AlBiSe (P2_1/m, monoclinic), +2.4% uniaxial strain along [010], other dimensions held by r2SCAN+D3(BJ) (remark: without LO-TO splitting) → top optical phonon 386 cm-1
KMg2Cd2P3 (R-3m, rhombohedral), on the lattice of KMg2Cd2As3 by r²SCAN (remark: without LO-TO splitting) → top optical phonon 372 cm-1